{"compound": "LaRu2YZn", "space_group": "Imm2", "system": "point defect V_{Y}^0, supercell size: 30 atoms", "method": "r2SCAN", "mean outward shift of the defect site's first shell of neighbours [Å]": -0.056, "largest shift of a host atom [Å]": 1.336}
{"compound": "enargite-type Cu3PS4", "system": "point defect Sb_{S} (site 2 of 3), Sb doping level: 3.12%", "method": "PBEsol", "remark": "doubtful", "net spin moment of the cell [μB]": 0.247, "largest spin moment on one atom [μB]": 0.034}
{"compound": "Ba2Bi(100) slab", "space_group": "I4/mmm", "system": "10.4 Å thick film", "method": "r2SCAN", "mean distance to the nearest neighbour [Å]": 3.558, "distance between the film's outermost nuclei [Å]": 9.766, "shortest distance between two atoms [Å]": 3.418}
{"compound": "Al3Co2Pd", "space_group": "P4/mmm", "system": "point defect V_{Pd}^0, pure-element reservoirs, 24-atom supercell", "method": "HSE06", "remark": "doubtful: it includes the strain energy of another functional's geometry", "formation energy [eV]": 2.0}
{"compound": "InLaMgZn", "space_group": "F-43m", "method": "PBEsol", "volume [Å³ per atom]": 24}
{"compound": "Sc2PbHfO6", "space_group": "R3", "system": "neutral O vacancy (site 2 of 2), 40-atom cell, from the pure elements", "method": "MACE-MPA-0 (machine-learned potential)", "formation energy [eV]": 5.5}
{"compound": "CuIn4Ir", "space_group": "P4/mmm", "method": "r2SCAN+D3(BJ)-ATM+SOC", "volume [Å³ per atom]": 21}
{"compound": "CrRu3(11-20) slab", "space_group": "P-6m2", "system": "5.3 Å thick film", "method": "r2SCAN", "mean distance to the nearest neighbour [Å]": 2.409, "distance between the film's outermost nuclei [Å]": 3.799, "shortest distance between two atoms [Å]": 2.329}
{"compound": "C2N5Nb2W5", "space_group": "P-6m2", "method": "PBEsol+DMFT", "largest lasting moment of a d shell in the paramagnet [μB]": 0.013, "largest instantaneous moment of a d shell [μB]": 1.586}
{"compound": "Au3CuV2", "space_group": "Pm", "method": "vdW-DF2", "magnetic moment [μB per atom]": 0.6}
{"compound": "BIn2LaRu2", "space_group": "P4/mmm", "system": "point defect V_{Ru}^0, pure-element reservoirs, 24-atom supercell", "method": "r2SCAN", "formation energy [eV]": 1.8}
{"compound": "Al3Ga2RuSc3(10-10) slab", "space_group": "P-62m", "system": "22.9 Å thick film", "method": "HSE06", "work function [eV]": 3.7}
{"compound": "SSeTi", "space_group": "Cmc21", "method": "r2SCAN+D3(BJ)-ATM", "density of states within about 0.4 eV of the Fermi level [states/eV per atom]": 0.289}
{"compound": "M-NbO4Y", "system": "point defect Mo_{Y}, site fraction 1/4", "method": "r2SCAN0", "remark": "doubtful", "computed widest gap near the Fermi level [eV]": 3.866, "experimental value": "undoped NbO4Y (C2/c): optical gap = 4.1 eV (absorbance spectrum)"}
{"compound": "AlAsIn3Sb3", "space_group": "P3m1", "system": "point defect As_{Sb}^0 (site 1 of 3), pure-element reservoirs, 32-atom supercell", "method": "PBEsol", "formation energy [eV]": -0.3}
{"compound": "Ba2Se3", "space_group": "P-1", "system": "(001) surface, 6.5 Å film", "method": "LDA", "electron affinity [eV]": 2.6}
{"compound": "IrPdSnZn", "space_group": "I-4m2", "system": "point defect Zn_{Ir}^0, pure-element reservoirs, 32-atom supercell", "method": "LDA", "remark": "doubtful: it includes the strain energy of another functional's geometry", "formation energy [eV]": 0.9}
{"compound": "CdSeTe2Zn2", "space_group": "I-4m2", "method": "PBEsol", "remark": "without LO-TO splitting", "highest zone-center phonon [cm⁻¹]": 193}
{"compound": "MoNb8", "system": "slab cut parallel to the (110) plane, thickness ≈ 14 Å", "method": "HSE06", "density of states within about 0.2 eV of the Fermi level [states/eV per atom]": 0.962}
{"compound": "Ag2Br6Mo", "space_group": "R-3", "system": "nanosheet, N = 2 layers", "method": "rVV10", "work function [eV]": 6.2}
{"compound": "Cu3FrNa2P2", "space_group": "R-3m", "method": "BEEF-vdW", "electron effective mass [electron masses]": 0.23}
{"compound": "HfNi2Si2", "space_group": "I4/mmm", "system": "point defect Na_{Hf}, site fraction 1/5", "method": "vdW-DF2", "substitution energy [eV]": 1.4}
{"compound": "AgCuLa2", "system": "slab cut parallel to the (110) plane, thickness ≈ 8 Å, Li substituted for the outermost Ag", "method": "PBEsol", "density of states within about 0.2 eV of the Fermi level [states/eV per atom]": 1.188}
{"compound": "MnCo4Ga3", "space_group": "R-3m", "method": "r2SCAN", "remark": "doubtful: the average over energy may be far from the value at the Fermi level itself, and can even change the other way", "density of states within about 0.4 eV of the Fermi level [states/eV per atom]": 0.630, "spin polarisation near the Fermi level [%]": 2.16}